1. clean (0001) surface of ruthenium, surface Ru atom (bonded to 9 Ru, and to N of the adsorbate; 0.1 Å above the adsorbate-free surface's top heavy atom; one of 3 alike) beside the adsorbed product of the step NMe2* → NMe* + CH3* (earlier: NMe2 is adsorbed alone), adsorbate coverage of 0.99 per nm²: RPBE ΔSCF on r2SCAN+rVV10 geometries (remark: its lab check passed, but had no case like this; the product may have lower forms) Ru 3d5/2 binding energy (referenced to the Fermi level, calibrated to one measured line) 279.89 eV, EB(Ru 3d5/2) − EB(substrate Ru 3d5/2) -0.11 eV